DFT results

PBEsol gives SrAgSn (space group Imm2) a lowest zone-center optical phonon frequency (negative if imaginary) of 51.06 cm-1, a λ_e-ph of 0.330 and a mean free path of electrons at room temperature of 8.904 nm.
rVV10 predicts that 1T-VSe2 (space group P-3m1) (+1% uniaxial strain along [0001]) has a lowest zone-center optical phonon frequency (negative if imaginary) of 134.9 cm-1.
PBEsol gives ordered CdS₀.₇₅Te₀.₂₅ (space group R3m) a lowest zone-center optical phonon frequency (negative if imaginary) of 24.48 cm-1.
r2SCAN+rVV10 gives Ti2SSeTe2 (space group P3m1) (-1.2% biaxial strain in the (0001) plane) a lowest zone-center optical phonon frequency (negative if imaginary) of 23.58 cm-1.
SevenNet-0 (machine-learned potential) predicts that YZrSn (space group P4/nmm) (same cell size and shape as YZrBi) has a lowest zone-center optical phonon frequency (negative if imaginary) of 60.51 cm-1.
HSE06+D3(BJ) gives 1T-titanium(IV) sulfide (under +3.6% shear between [11̄00] and [112̄0]) a lowest zone-center optical phonon frequency (negative if imaginary) of 139.6 cm-1.
PET-OMAD-S (machine-learned potential) predicts that Al2SiS (space group I-42d) has a lowest zone-center optical phonon frequency (negative if imaginary) of 113.4 cm-1, an average lattice thermal conductivity at room temperature of 19.16 W m⁻¹ K⁻¹, an in-plane (⊥ c) lattice thermal conductivity at room temperature of 19.85 W m⁻¹ K⁻¹, a c-axis lattice thermal conductivity at room temperature of 17.77 W m⁻¹ K⁻¹ and a lattice thermal conductivity (κ_xx + κ_yy + κ_zz)/3 at room temperature with one isotope per element of 19.29 W m⁻¹ K⁻¹.
PBEsol gives Cd2Hg2SeS2Te (space group Pm) (+2% uniaxial strain along [010]) a lowest zone-center optical phonon frequency (negative if imaginary) of 15.91 cm-1.
SevenNet-0 (machine-learned potential) predicts that Mg₂CoSn (space group P6₃/mmc) (uniaxial [112̄0] strain of -1%) has a lowest zone-center optical phonon frequency (negative if imaginary) of 78.56 cm-1.
r2SCAN gives CoB (space group Pnma) (+1.5% shear strain between [001] and [010]) a lowest zone-center optical phonon frequency (negative if imaginary) of 199.3 cm-1.
PBEsol predicts that SbNbO₄ (space group Cmc2₁) has a lowest zone-center optical phonon frequency (negative if imaginary) of 53.83 cm-1.
PBEsol predicts that chalcopyrite magnesium germanium diphosphide has a lowest zone-center optical phonon frequency (negative if imaginary) of 99.46 cm-1.
r2SCAN predicts that Ga₂Al₂P₃Sb (space group C2) has a lowest zone-center optical phonon frequency (negative if imaginary) of 97.68 cm-1.
PET-OMat-S (machine-learned potential) predicts that TaCuSi₂ (space group P4/nmm) has a lowest zone-center optical phonon frequency (negative if imaginary) of 97.92 cm-1.
PBEsol gives ZrPtSi (space group F-43m) a lowest zone-center optical phonon frequency (negative if imaginary) of 213.0 cm-1.
PBEsol predicts that kesterite copper zinc tin selenide (space group I4̄) (under +1.5% shear between [110] and [001]) has a lowest zone-center optical phonon frequency (negative if imaginary) of 58.86 cm-1.